elementary step SiH2* + * → SiH* + H* on Mo(110); rev-vdW-DF2 (remark: this method missed its lab check); activation barrier relative to the adsorbed reactant: 0.16 eV
solid Ca(C9H19N4)2 (C9H19N4 has SMILES CC(=CC(C)=NN(C)C)[N-]N(C)C), molecular crystal, space group P21/c, Z = 4 in the primitive cell; PBE0-D4//rev-vdW-DF2 (remark: the same calculation in rev-vdW-DF2 missed its lab check on differences between like compounds); energy of sublimation in the static-lattice approximation: 121.4 kJ mol⁻¹; estimated sublimation enthalpy ΔH_sub at 298 K (static ΔE_sub − 2RT): 116.5 kJ mol⁻¹; D4 dispersion contribution to the static sublimation energy: 143.6 kJ mol⁻¹
RuAl (space group Pm-3m), in tension along [100], other stresses relaxed; DFT (PBEsol) (remark: the same calculation in r2SCAN missed its lab check); tensile σ_ideal (first true-stress peak): 23.4 GPa
I-loss channel forming PtI3⁻ in DEA to gaseous PtI4; B2GP-PLYP-D3(BJ)//ωB97X-D3(BJ) (remark: not checked against measurements); thermochemical onset at 0 K: -2.46 eV
Si-O bond cleavage in Si(OH)3-OH by H2SO4 in aqueous solution, explicit solvation by 3 extra waters, 1 molar etchant in preassociated form, associative channel; ωB97M-V/C-PCM//B3LYP-D4 (remark: this method missed its lab check); maximum Gibbs energy rise from the reactants or any minimum to a later transition state at 25 °C: 43.8 kJ mol⁻¹; lg(k/s⁻¹) per bond from Eyring theory at 25 °C and c(preassociated etchant) = 1 mol/L: 5.1
CsCl-type RhZn, r2SCAN-relaxed structure; DFT (PBEsol); ρ₀λ product (constant mean free path approximation): 7.26 ×10⁻¹⁶ Ω m²
3C-SiC:Sn (F-43m, [Sn] = 1.8×10²¹ cm⁻³, 3.7% of Si sites), periodically doped with neutral impurities, r2SCAN cell parameters from before doping, excluding SOC; DFT (r2SCAN) (remark: not checked against measurements); v_doped/v_undoped (conduction band velocity, supercell folding corrected, at the filling level for one electron per dopant): 0.99; unfolded CB spectral weight at E_F assuming 1 e⁻ per dopant: 98 %; relative Sn weight in conduction-band states at the one-electron-per-dopant filling level: 4.0 %; replaced-atom character of the undoped conduction band at the energy corresponding to a filling of one electron per dopant: 2.6 %
amorphous InGaZnO4 quenched at 270 K/ps, O atom (bonded to 1 In, 2 Ga and 1 Zn; 2.71 Å from the defect) at an O vacancy holding one H (charge +1; as H on metal; the missing O was bonded to 2 In, 1 Ga and 1 Zn; nearest metals In at 2.0 Å, Zn at 2.2 Å, In at 2.8 Å, Ga at 3.3 Å and Ga at 3.5 Å); DFT (r2SCAN) (remark: not checked against measurements; a learned potential made the glass; includes a lasting rearrangement of the glass; without the cell's charged background, about 0.2 eV higher per unit of positive charge; with the core hole its sign may differ); initial-state oxygen 1s core-electron binding energy minus its mean value in the film without defects: 0.77 eV; defect-induced initial-state shift in the O 1s binding energy of the same atom: 0.17 eV